Computed values

Compound & Space group & System & Theory & Defect formation energy [eV] \\
\hline
Ta$_{3}$SrO$_{6}$ & R3m & neutral Sr vacancy, 50-atom cell, from the pure elements & r²SCAN & -3.02 \\
Si$_{5}$Ge$_{7}$N$_{16}$ & P1 & neutral N vacancy (site 10 of 16), 28-atom cell, from the pure elements & r²SCAN & 3.94 \\